Calculated properties

Calculations on Sc2HfSb3 (I4/mmm) with r2SCAN+rVV10 yield an absorption cross section per unit volume of a small sphere in water from 400 to 700 nm of 12 μm²/μm³ and an absorption cross section per unit volume of a small sphere in water from 700 to 1350 nm of 7.5 μm²/μm³.